Calculated properties

Sc4CSeS2 in Cccm; v2-sregTM; density of electronic states g(E) within roughly 0.4 eV on either side of the Fermi level: 0.370 states/eV per atom
NbWS2Se2 in Pm, +0.8% biaxial strain in the (001) plane; v2-sregTM; density of electronic states g(E) within roughly 0.4 eV on either side of the Fermi level: 0.365 states/eV per atom